{"formula": "GeH2(GeH3)–H + HF reaction in water (Ge–H cleavage, germanium cluster model)", "case": "1 M etchant, +3 explicit H2O, direct reaction, no adduct formed", "xc": "DLPNO-CCSD(T)/CBS//B3LYP-D4 plus ωB97M-V/SMD solvation", "remark": "this method missed its lab check; ωB97M-V's barriers for Ge and SiGe are far above those from measured etch rates", "Gibbs energy barrier at 25 °C (largest rise from the reactants or any minimum reached first) [kJ/mol]": 167.3, "log10 of the Eyring rate per bond in s⁻¹ (25 °C, 1 mol/L of etchant)": -16.5}
{"formula": "the aqueous oxidation of the Ge-Si bond of GeH2(SiH3)-SiH3 (a cluster model of SiGe) by H2O2 with F⁻", "case": "3 further explicit waters, etchant at 1 mol/L, its parts already together, an alternative to the lowest path found, multistep oxidation", "xc": "PBE0-D3(BJ)/SMD//B3LYP-D4", "remark": "this method missed its lab check; ωB97M-V's barriers for Ge and SiGe are far above those from measured etch rates", "Gibbs energy barrier at 25 °C (largest rise from the reactants or any minimum reached first) [kJ/mol]": 91.0}
{"formula": "Si-N bond breaking in silicon nitride (modeled by the cluster Si(NHSiH3)3-NH2) by an aqueous etchant of HF plus H3PO4", "case": "3 more waters included explicitly, 1 mol dm⁻³ etchant with its components already associated, proceeds associatively", "xc": "ωB97M-V/SMD//B3LYP-D4", "remark": "this method missed its lab check; ωB97M-V's Si-N barriers are far below those from measured etch rates", "Gibbs energy barrier at 25 °C (largest rise from the reactants or any minimum reached first, even off the path) [kJ/mol]": 67.8, "log10 of the Eyring rate per bond in s⁻¹ (25 °C, 1 mol/L of preassociated etchant)": 0.9}
{"formula": "breaking of the Zr-O bond in a cluster model of ZrO2, ZrF3-OZr(OH)3, on reaction with H3PO4 in the aqueous phase", "case": "3 further explicit waters, etchant at 1 mol/L, a second alternative to the lowest path found, a path on which the metal first binds the new group", "xc": "ωB97M-V/C-PCM//B3LYP-D4", "remark": "this method missed its lab check; the metal has fewer neighbors than in many solids, so may react far more easily than its film; the metal may hold too few waters; ωB97M-V's barriers on metals are below measured ones; forms with a further bridge, which can be much lower, were left out", "Gibbs energy barrier at 25 °C (largest rise from the reactants or any minimum reached first) [kJ/mol]": 89.4}
{"formula": "H3PO4-promoted aqueous-phase hydrolysis of the Si-N linkage in the Si(OH)3-N(CH3)2 cluster representing SiCN", "case": "3 additional explicit water molecules, 1 M etchant, associative mechanism", "xc": "ωB97M-V/C-PCM//B3LYP-D4", "remark": "this method missed its lab check; ωB97M-V's Si-N barriers are far below those from measured etch rates", "Gibbs energy barrier at 25 °C (largest rise from the reactants or any minimum reached first, even off the path) [kJ/mol]": 37.3, "log10 of the Eyring rate per bond in s⁻¹ (25 °C, 1 mol/L of etchant)": 6.3}
{"formula": "reaction of HF with the SiF2O(SiH2O) ring (a cluster representing strained SiO2) in water that breaks the Si–O bond of SiF2-O", "case": "3 additional explicit water molecules, 1 M etchant, associative mechanism", "xc": "ωB97M-V/SMD//B3LYP-D4", "remark": "this method missed its lab check; rough, as its top isn't a saddle", "Gibbs energy barrier at 25 °C (largest rise from the reactants or any minimum reached first) [kJ/mol]": 33.0, "log10 of the Eyring rate per bond in s⁻¹ (25 °C, 1 mol/L of etchant)": 7.0, "log10 of the second-order Eyring rate constant per bond in L mol⁻¹ s⁻¹ (25 °C, dilute limit)": 7.0}
{"formula": "breaking of the Si-N bond by NH2O⁻(aq) in SiN_x modeled as the cluster Si(OH)3-NH2", "case": "1 M etchant, 3 more waters treated explicitly, associative channel, distinct from the lowest-lying path found", "xc": "PBE0-D3(BJ)/SMD//B3LYP-D4", "remark": "this method missed its lab check; ωB97M-V's Si-N barriers are far below those from measured etch rates", "Gibbs energy barrier at 25 °C (largest rise from the reactants or any minimum reached first) [kJ/mol]": 60.9}
{"formula": "breaking of the In-O bond in a cluster model of In2O3, In(OH)2(H2O)-OIn(OH)2(H2O), on reaction with HF in the aqueous phase", "case": "3 additional explicit waters, etchant concentration 1 mol L⁻¹, via initial coordination of the entering ligand to the metal, not the lowest route located", "xc": "ωB97M-V/SMD//B3LYP-D4", "remark": "this method missed its lab check; the metal has fewer neighbors than in many solids, so may react far more easily than its film; the metal may hold too few waters; ωB97M-V's barriers on metals are below measured ones; forms with a further bridge, which can be much lower, were left out", "Gibbs energy barrier at 25 °C (largest rise from the reactants or any minimum reached first) [kJ/mol]": 65.9}
{"formula": "aqueous cleavage of the Si-Si bond of SiH(OSiH3)(SiH3)-SiH3 (a cluster model of silicon's native oxide) by water", "case": "associative pathway in pure water, 3 extra explicit H2O", "xc": "ωB97M-V/C-PCM//B3LYP-D4", "remark": "this method missed its lab check", "Gibbs energy barrier at 25 °C (largest rise from the reactants or any minimum reached first) [kJ/mol]": 118.2, "log10 of the Eyring rate per bond in s⁻¹ (25 °C, in pure water)": -7.9}
{"formula": "aqueous cleavage of the Si-N bond of SiCl(OH)2-NHSiH3 (a cluster model of nitride with leftover Cl) by HF with H3O⁺", "case": "3 more waters included explicitly, 1 mol dm⁻³ etchant with its components already associated, proceeds associatively", "xc": "LC-ωPBE-D3(BJ)/SMD//B3LYP-D4", "remark": "this method missed its lab check; ωB97M-V's Si-N barriers are far below those from measured etch rates", "Gibbs energy barrier at 25 °C (largest rise from the reactants or any minimum reached first) [kJ/mol]": 47.9, "log10 of the Eyring rate per bond in s⁻¹ (25 °C, 1 mol/L of preassociated etchant)": 4.4}
{"formula": "cleavage of the Ge–Si bond by aqueous F⁻ in the Ge(SiH3)2(OH)-SiH3 cluster model of SiGe", "case": "3 additional explicit water molecules, 1 M etchant, direct pathway without an adduct, not the lowest path found", "xc": "r2SCAN-D4/SMD//B3LYP-D4", "remark": "this method missed its lab check; rough, as a constrained structure stands in for a saddle; ωB97M-V's barriers for Ge and SiGe are far above those from measured etch rates", "Gibbs energy barrier at 25 °C (largest rise from the reactants or any minimum reached first) [kJ/mol]": 145.5}
{"formula": "aqueous cleavage of the Si-O bond of Si(OH)2-O in the ring Si(OH)2O(Si(OH)2O)3 (a cluster model of SiO2) by F⁻", "case": "3 additional explicit water molecules, 1 M etchant, associative mechanism", "xc": "ωB97M-V/C-PCM//B3LYP-D4", "remark": "this method missed its lab check", "Gibbs energy barrier at 25 °C (largest rise from the reactants or any minimum reached first) [kJ/mol]": 51.4, "log10 of the Eyring rate per bond in s⁻¹ (25 °C, 1 mol/L of etchant)": 3.8}
{"formula": "the aqueous cleavage of the Si-O bond of Si(OCH3)2(CH2OC(O)(CH2CH2CH3))-OCH3 by acid hydrolysis with H3O⁺", "case": "3 further explicit waters, etchant at 1 mol/L, associative path", "xc": "ωB97M-V/C-PCM//B3LYP-D4", "remark": "this method missed its lab check; probably too high, as the hydronium must stay beside the bond", "Gibbs energy barrier at 25 °C (largest rise from the reactants or any minimum reached first) [kJ/mol]": 68.3, "log10 of the Eyring rate per bond in s⁻¹ (25 °C, 1 mol/L of etchant)": 0.8}
{"formula": "the aqueous oxidation of the Si-Si bond of Si(SiH3)(CH3)(OH)-SiH3 (a cluster model of silicon with carbon) by peracetic acid", "case": "3 further explicit waters, etchant at 1 mol/L, multistep oxidation", "xc": "ωB97M-V/SMD//B3LYP-D4", "remark": "this method missed its lab check", "Gibbs energy barrier at 25 °C (largest rise from the reactants or any minimum reached first) [kJ/mol]": 101.0, "log10 of the Eyring rate per bond in s⁻¹ (25 °C, 1 mol/L of etchant)": -4.9, "log10 of the second-order Eyring rate constant per bond in L mol⁻¹ s⁻¹ (25 °C, dilute limit)": -4.9}
{"formula": "the aqueous cleavage of the Si-Si bond of Si(OH)F2-SiH3 (a cluster model of silicon) by water", "case": "3 further explicit waters, in pure water, associative path", "xc": "DLPNO-CCSD(T)/CBS//B3LYP-D4 plus ωB97M-V/SMD solvation", "remark": "this method missed its lab check", "Gibbs energy barrier at 25 °C (largest rise from the reactants or any minimum reached first) [kJ/mol]": 107.8, "log10 of the Eyring rate per bond in s⁻¹ (25 °C, in pure water)": -6.1}
{"formula": "the aqueous cleavage of the Si-N bond of Si(NHSiH3)2(OH)-NHSiH3 (a cluster model of silicon nitride) by water (helped by H3PO4)", "case": "3 further explicit waters, etchant at 1 mol/L, an alternative to the lowest path found, associative path", "xc": "ωB97M-V/C-PCM//B3LYP-D4", "remark": "this method missed its lab check; ωB97M-V's Si-N barriers are far below those from measured etch rates", "Gibbs energy barrier at 25 °C (largest rise from the reactants or any minimum reached first) [kJ/mol]": 74.7}
{"formula": "aqueous-phase oxidation of SiH(GeH3)(OH)-GeH3 (a cluster representing SiGe) at the Si-Ge bond by the HO2⁻ ion", "case": "1 M etchant, +3 explicit H2O, multi-step oxidation", "xc": "ωB97M-V/SMD//B3LYP-D4", "remark": "this method missed its lab check; ωB97M-V's barriers for Ge and SiGe are far above those from measured etch rates", "Gibbs energy barrier at 25 °C (largest rise from the reactants or any minimum reached first) [kJ/mol]": 32.7, "log10 of the Eyring rate per bond in s⁻¹ (25 °C, 1 mol/L of etchant)": 7.1, "log10 of the second-order Eyring rate constant per bond in L mol⁻¹ s⁻¹ (25 °C, dilute limit)": 9.5}
{"formula": "rupture of the Ge–H bond in Ge(OH)3-H on reaction with F⁻ in aqueous medium", "case": "1 M etchant, 3 more waters treated explicitly, associative channel, distinct from the lowest-lying path found", "xc": "LC-ωPBE-D3(BJ)/SMD//B3LYP-D4", "remark": "this method missed its lab check; ωB97M-V's barriers for Ge and SiGe are far above those from measured etch rates", "Gibbs energy barrier at 25 °C (largest rise from the reactants or any minimum reached first) [kJ/mol]": 167.3}
{"formula": "reaction of the F⁻ anion with the silicon nitride model compound SiF3-NHSiH3 to break the Si–N bond under aqueous conditions", "case": "3 additional explicit water molecules, 1 M etchant, associative mechanism", "xc": "PBE0-D3(BJ)/SMD//B3LYP-D4", "remark": "this method missed its lab check; ωB97M-V's Si-N barriers are far below those from measured etch rates", "Gibbs energy barrier at 25 °C (largest rise from the reactants or any minimum reached first) [kJ/mol]": 45.1, "log10 of the Eyring rate per bond in s⁻¹ (25 °C, 1 mol/L of etchant)": 4.9}
{"formula": "the aqueous cleavage of the Si-O bond of Si(OH)2-O in the ring Si(OH)2O(SiH2O)3 (a cluster model of SiO2) by acid hydrolysis with H3O⁺", "case": "3 further explicit waters, etchant at 1 mol/L, associative path", "xc": "LC-ωPBE-D3(BJ)/SMD//B3LYP-D4", "remark": "this method missed its lab check; probably too high, as the hydronium must stay beside the bond", "Gibbs energy barrier at 25 °C (largest rise from the reactants or any minimum reached first) [kJ/mol]": 87.8, "log10 of the Eyring rate per bond in s⁻¹ (25 °C, 1 mol/L of etchant)": -2.6}
{"formula": "the aqueous cleavage of the Si-O bond of Si(OH)3-OCH3 (a cluster model of deposited SiO2) by HF", "case": "3 further explicit waters, etchant at 1 mol/L, associative path", "xc": "ωB97M-V/SMD//B3LYP-D4", "remark": "this method missed its lab check", "Gibbs energy barrier at 25 °C (largest rise from the reactants or any minimum reached first) [kJ/mol]": 63.5, "log10 of the Eyring rate per bond in s⁻¹ (25 °C, 1 mol/L of etchant)": 1.7, "log10 of the second-order Eyring rate constant per bond in L mol⁻¹ s⁻¹ (25 °C, dilute limit)": 1.7}
{"formula": "aqueous cleavage of the Sb-O bond of Sb(OH)2-OSb(OH)2 (a cluster model of the native oxide of a III-V compound of Sb) by acid hydrolysis with H3O⁺", "case": "3 additional explicit water molecules, 1 M etchant, associative mechanism", "xc": "ωB97M-V/C-PCM//B3LYP-D4", "remark": "this method missed its lab check; probably too high, as the hydronium must stay beside the bond", "Gibbs energy barrier at 25 °C (largest rise from the reactants or any minimum reached first) [kJ/mol]": 33.5, "log10 of the Eyring rate per bond in s⁻¹ (25 °C, 1 mol/L of etchant)": 6.9}
{"formula": "Si–Si bond rupture on H₂O attack in aqueous medium (silicon represented by the cluster SiH2(OH)–SiH3)", "case": "competing associative path, not the lowest found, 3 extra explicit waters, pure water", "xc": "PBE0-D3(BJ)/SMD//B3LYP-D4", "remark": "this method missed its lab check", "Gibbs energy barrier at 25 °C (largest rise from the reactants or any minimum reached first) [kJ/mol]": 104.0}
{"formula": "aqueous-phase reaction of HF with Si(SiH3)2F-SiH3 (Si cluster model) that breaks the Si-Si bond", "case": "3 additional explicit water molecules, 1 M etchant, associative mechanism", "xc": "PBE0-D3(BJ)/SMD//B3LYP-D4", "remark": "this method missed its lab check; the vibrations don't confirm a saddle", "Gibbs energy barrier at 25 °C (largest rise from the reactants or any minimum reached first) [kJ/mol]": 95.5, "log10 of the Eyring rate per bond in s⁻¹ (25 °C, 1 mol/L of etchant)": -3.9}
{"formula": "the aqueous cleavage of the Ge-O bond of Ge(OH)3-OGe(OH)3 (a cluster model of GeO2) by H2SO4", "case": "3 further explicit waters, etchant at 1 mol/L, its parts already together, an alternative to the lowest path found, associative path", "xc": "LC-ωPBE-D3(BJ)/SMD//B3LYP-D4", "remark": "this method missed its lab check", "Gibbs energy barrier at 25 °C (largest rise from the reactants or any minimum reached first) [kJ/mol]": 39.7}
{"formula": "breaking of the In-Sb bond in a cluster model of InSb, InCl2(H2O)-SbH2, on reaction with HBr in the aqueous phase", "case": "route starting with metal binding of the new group, in 1 M pre-associated etchant with 3 extra explicit solvent waters", "xc": "r2SCAN-D4/SMD//B3LYP-D4", "remark": "this method missed its lab check; the metal has fewer neighbors than in many solids, so may react far more easily than its film; the metal may hold too few waters; ωB97M-V's barriers on metals are below measured ones", "Gibbs energy barrier at 25 °C (largest rise from the reactants or any minimum reached first) [kJ/mol]": 81.2, "log10 of the Eyring rate per bond in s⁻¹ (25 °C, 1 mol/L of preassociated etchant)": -1.4}
{"formula": "reaction SiH(SiH3)(OH)-SiH3 + OH⁻ (Si-Si cleavage, aqueous, Si cluster model)", "case": "3 additional explicit water molecules, 1 M etchant, associative mechanism", "xc": "PBE0-D3(BJ)/SMD//B3LYP-D4", "remark": "this method missed its lab check", "Gibbs energy barrier at 25 °C (largest rise from the reactants or any minimum reached first) [kJ/mol]": 55.7, "log10 of the Eyring rate per bond in s⁻¹ (25 °C, 1 mol/L of etchant)": 3.0}
{"formula": "Zr–N bond cleavage in Zr(OH)3-NH2 (a cluster model of an oxidized zirconium nitride surface) by OH⁻ in aqueous solution", "case": "3 extra explicit H2O, [etchant] = 1 M, hydrolysis pathway", "xc": "r2SCAN-D4/SMD//B3LYP-D4", "remark": "this method missed its lab check; the metal has fewer neighbors than in many solids, so may react far more easily than its film; the metal may hold too few waters; ωB97M-V's barriers on metals are below measured ones", "Gibbs energy barrier at 25 °C (largest rise from the reactants or any minimum reached first) [kJ/mol]": 35.8, "log10 of the Eyring rate per bond in s⁻¹ (25 °C, 1 mol/L of etchant)": 6.5}
{"formula": "breaking of the Si-O bond in a cluster model of SiO2, Si(OSiH3)(OH)2-OH, on reaction with HF in the aqueous phase", "case": "3 additional explicit water molecules, 1 M etchant, associative mechanism", "xc": "ωB97M-V/C-PCM//B3LYP-D4", "remark": "this method missed its lab check", "Gibbs energy barrier at 25 °C (largest rise from the reactants or any minimum reached first) [kJ/mol]": 68.0, "log10 of the Eyring rate per bond in s⁻¹ (25 °C, 1 mol/L of etchant)": 0.9}
{"formula": "aqueous-phase scission of the silicon–germanium bond in Si(GeH3)2F-GeH3 (a molecular model for SiGe) by the HF2⁻ ion", "case": "3 additional explicit water molecules, 1 M etchant, associative mechanism", "xc": "LC-ωPBE-D3(BJ)/SMD//B3LYP-D4", "remark": "this method missed its lab check; rough, as its top isn't a saddle; ωB97M-V's barriers for Ge and SiGe are far above those from measured etch rates", "Gibbs energy barrier at 25 °C (largest rise from the reactants or any minimum reached first) [kJ/mol]": 87.1, "log10 of the Eyring rate per bond in s⁻¹ (25 °C, 1 mol/L of etchant)": -2.5}
{"formula": "the aqueous cleavage of the Si-N bond of Si(NH2)3-N(SiH3)2 (a cluster model of silicon nitride) by water (helped by H3PO4)", "case": "3 further explicit waters, etchant at 1 mol/L, associative path", "xc": "r2SCAN-D4/SMD//B3LYP-D4", "remark": "this method missed its lab check; probably overstates the barrier, as another protonated group would leave first; ωB97M-V's Si-N barriers are far below those from measured etch rates", "Gibbs energy barrier at 25 °C (largest rise from the reactants or any minimum reached first, even off the path) [kJ/mol]": 89.9, "log10 of the Eyring rate per bond in s⁻¹ (25 °C, 1 mol/L of etchant)": -3.0}
{"formula": "the aqueous oxidation of the Ge-Ge bond of GeH(GeH3)2-GeH3 (a cluster model of germanium) by H2O2", "case": "3 further explicit waters, etchant at 1 mol/L, one-step oxidation", "xc": "r2SCAN-D4/SMD//B3LYP-D4", "remark": "this method missed its lab check; B3LYP-D4 and ωB97M-V disagree, so the saddle may be misplaced; ωB97M-V's barriers for Ge and SiGe are far above those from measured etch rates", "Gibbs energy barrier at 25 °C (largest rise from the reactants or any minimum reached first) [kJ/mol]": 109.0, "log10 of the Eyring rate per bond in s⁻¹ (25 °C, 1 mol/L of etchant)": -6.3}